DFT results

compound  symmetry  case  method  remark  result
α-quartz silicon(IV) oxide  -  nitrogen–phosphorus complex (NO–PSi)  PBE0  -  binding energy ((N$_{\mathrm{O}}$-P$_{\mathrm{Si}}$)$^{•}$ from N$_{\mathrm{O}}^{×}$ + P$_{\mathrm{Si}}^{•}$, isolated defects minus complex) 0.32 eV; binding energy ((N$_{\mathrm{O}}$-P$_{\mathrm{Si}}$)$^{×}$ from N$_{\mathrm{O}}$′ + P$_{\mathrm{Si}}^{•}$, isolated defects minus complex) 2.42 eV
monoclinic ZrO2  P21/c  Cl on O's site next to interstitial O  PBE0  Cl_O–O_i(+5) has rearranged away from the named sites; the host may rearrange around Cl_O–O_i(+5); Cl_O–O_i(+5) may not be converged; the host may rearrange around Cl_O(+3)  binding energy ((Cl$_{\mathrm{O}}$-O$_{\mathrm{i}}$)$^{•••••}$ from Cl$_{\mathrm{O}}^{•••}$ + O$_{\mathrm{i}}^{••}$, isolated defects minus complex) 0.03 eV
wurtzite zinc monoxide  -  lithium–sulfur complex (LiZn–SO)  PBE0  Li_Zn probably holds its hole too weakly here; the host may rearrange around S_O(+2)  binding energy ((Li$_{\mathrm{Zn}}$-S$_{\mathrm{O}}$)$^{•}$ from Li$_{\mathrm{Zn}}$′ + S$_{\mathrm{O}}^{••}$, isolated defects minus complex) 1.77 eV
carbon (C)  Fd$\bar{3}$m, cubic  magnesium–vacancy complex (MgC–VC)  HSE06  -  binding energy (E$_{F}$ at the VBM, isolated defects minus complex) 6.90 eV; binding energy (E$_{F}$ at midgap, isolated defects minus complex) 8.24 eV; binding energy (neutral pair from neutral constituents, isolated defects minus complex) 8.89 eV
ordered Hf$_{0.5}$Zr$_{0.5}$O$_{2}$  Pc, monoclinic  lanthanum–silicon complex (LaZr–SiHf), atomically ordered alloy  r²SCAN  the host may rearrange around La_Zr–Si_Hf(+1)  binding energy ((La$_{\mathrm{Zr}}$-Si$_{\mathrm{Hf}}$)$^{•}$ from La$_{\mathrm{Zr}}^{×}$ + Si$_{\mathrm{Hf}}^{•}$, isolated defects minus complex) 0.97 eV
ferroelectric orthorhombic hafnium(IV) oxide  -  aluminum–lanthanum complex (AlHf–LaHf)  HSE06  the host may rearrange around Al_Hf–La_Hf(0)  binding energy ((Al$_{\mathrm{Hf}}$-La$_{\mathrm{Hf}}$)$^{×}$ from Al$_{\mathrm{Hf}}^{×}$ + La$_{\mathrm{Hf}}^{×}$, isolated defects minus complex) 1.61 eV
4H-carborundum  -  arsenic–arsenic complex (AsSi–AsSi)  HSE06  -  binding energy (E$_{F}$ at the VBM, isolated defects minus complex) -0.48 eV; binding energy (E$_{F}$ at midgap, isolated defects minus complex) -0.48 eV
β-gallium sesquioxide  C2/m, monoclinic  tin–zinc complex (SnGa–ZnGa)  HSE06  -  binding energy ((Sn$_{\mathrm{Ga}}$-Zn$_{\mathrm{Ga}}$)$^{••}$ from Sn$_{\mathrm{Ga}}^{•}$ + Zn$_{\mathrm{Ga}}^{•}$, isolated defects minus complex) -0.29 eV; binding energy ((Sn$_{\mathrm{Ga}}$-Zn$_{\mathrm{Ga}}$)$^{•}$ from Sn$_{\mathrm{Ga}}^{•}$ + Zn$_{\mathrm{Ga}}^{×}$, isolated defects minus complex) 0.05 eV; binding energy ((Sn$_{\mathrm{Ga}}$-Zn$_{\mathrm{Ga}}$)$^{×}$ from Sn$_{\mathrm{Ga}}^{•}$ + Zn$_{\mathrm{Ga}}$′, isolated defects minus complex) 0.48 eV
bixbyite yttrium sesquioxide  -  germanium–nitrogen complex (GeY–NO)  HSE06  -  binding energy (E$_{F}$ at midgap, isolated defects minus complex) 1.36 eV; binding energy (neutral pair from neutral constituents, isolated defects minus complex) 3.16 eV
InGaZnO4  P2/m  vacancy of In next to a vacancy of O, an ordered alloy  HSE06  -  binding energy ((Vac$_{\mathrm{In}}$-Vac$_{\mathrm{O}}$)$^{×}$ from Vac$_{\mathrm{In}}$′′ + Vac$_{\mathrm{O}}^{••}$, isolated defects minus complex) 2.25 eV; binding energy ((Vac$_{\mathrm{In}}$-Vac$_{\mathrm{O}}$)′ from Vac$_{\mathrm{In}}$′′′ + Vac$_{\mathrm{O}}^{••}$, isolated defects minus complex) 2.62 eV
wurtzite GaN  P63mc  Li on Ga's site next to O on N's site  HSE06  -  binding energy ((Li$_{\mathrm{Ga}}$-O$_{\mathrm{N}}$)$^{•}$ from Li$_{\mathrm{Ga}}^{×}$ + O$_{\mathrm{N}}^{•}$, isolated defects minus complex) 0.85 eV; binding energy ((Li$_{\mathrm{Ga}}$-O$_{\mathrm{N}}$)$^{×}$ from Li$_{\mathrm{Ga}}$′ + O$_{\mathrm{N}}^{•}$, isolated defects minus complex) 1.28 eV; binding energy ((Li$_{\mathrm{Ga}}$-O$_{\mathrm{N}}$)′ from Li$_{\mathrm{Ga}}$′′ + O$_{\mathrm{N}}^{•}$, isolated defects minus complex) 1.73 eV
diamond cubic elemental silicon  -  platinum–fluorine complex (Pt$_{\mathrm{Si}}$–F$_{\mathrm{i}}$)  HSE06  -  binding energy (E$_{F}$ at the VBM, isolated defects minus complex) 0.38 eV; binding energy (E$_{F}$ at midgap, isolated defects minus complex) 0.82 eV; binding energy (E$_{F}$ at the CBM, isolated defects minus complex) 0.70 eV; binding energy (neutral pair from neutral constituents, isolated defects minus complex) 1.29 eV